Calculated properties

## HfSiO4 with an amorphous structure, reaction Hf-O + H2O → Hf-OH + H-O of one molecule with one Hf-O bond, attack at Hf in 6-fold O coordination, leaving O attached to 1 Si and 1 Hf with a bond angle of 103°, at one 2.01 Å bond selected for a low-energy TS
rev-vdW-DF2 on r2SCAN+rVV10 geometries results
remark: not checked against measurements; a learned potential made the glass; other bonds change too; the search is unsure in glasses with a metal
encounter complex energy relative to the infinitely separated molecule and glass: -0.70 eV

## organosilicate glass (SiCOH) with one methyl group to three Si (modelled as Si30C10O55H30), reaction Si-CH3 + NH3 → Si-NH2 + CH4 of one molecule with one Si-CH3 bond, at one 1.84 Å bond picked for a low transition state, with the attacked Si bonded to 3 O and 1 C, and the leaving C to 3 H and 1 Si at angles of 107°, 113° and 114° to the bond
PBE0-D3(BJ) on r2SCAN+rVV10 geometries results
remark: not checked against measurements; the glass is a bond-switching model
encounter complex energy relative to the infinitely separated molecule and glass: 0.01 eV

## amorphous SiCN:H dielectric whose H atomic fraction is 39% (represented by Si36N22C28H54), reaction Si-N + H2O → Si-OH + H-N of one molecule with one Si-N bond, cleavage of one 1.75 Å bond selected for a low-lying TS, attacked Si coordinated to 1 H and 3 N, departing N to 3 Si at 113° and 122° relative to the cleaved bond
r2SCAN on r2SCAN+rVV10 geometries results
remark: not checked against measurements; the glass is a bond-switching model
encounter complex energy relative to the infinitely separated molecule and glass: -0.22 eV

## amorphous Y2Si2O7, reaction Y-O + H2O → Y-OH + H-O of one molecule with one Y-O bond, at one 2.32 Å bond picked for a low transition state, with the attacked Y bonded to 8 O, and the leaving O to 1 Si and 2 Y at angles of 100° and 163° to the bond
r2SCAN on r2SCAN+rVV10 geometries results
remark: not checked against measurements; a learned potential made the glass; other bonds change too; the search is unsure in glasses with a metal
encounter complex energy relative to the infinitely separated molecule and glass: -1.48 eV